Calculated properties

| crystal | case | theory | remark | result |
|---|---|---|---|---|
| gaseous S(OH)2 | name: dihydroxosulfur | B2GP-PLYP-D3(BJ)//ωB97X-D3(BJ) | not checked against measurements | vertical ionization energy 9.28 eV; adiabatic ionization energy 8.75 eV |
| gaseous GeCl | name: chlorogermylidyne radical | r2SCAN-D4//ωB97X-D3(BJ) | not checked against measurements | vertical ionization energy 7.58 eV; adiabatic ionization energy 7.48 eV; vertical electron affinity 1.25 eV; adiabatic electron affinity 1.40 eV; anion vertical detachment energy 1.54 eV |
| gaseous WCl2Br3 | name: tribromodichlorotungsten | B2GP-PLYP-D3(BJ)//ωB97X-D3(BJ) | not checked against measurements | vertical ionization energy 8.16 eV; adiabatic ionization energy 8.09 eV; vertical electron affinity 3.02 eV; adiabatic electron affinity 3.32 eV; anion vertical detachment energy 3.42 eV |
| gaseous Mo(MeCp)(CO)2(NO) | name: dicarbonyl(methylcyclopentadienyl)(nitrosyl)molybdenum | r2SCAN-D4//ωB97X-D3(BJ) | not checked against measurements; the double hybrid and the other functionals disagree | vertical ionization energy 7.76 eV; adiabatic ionization energy 7.56 eV |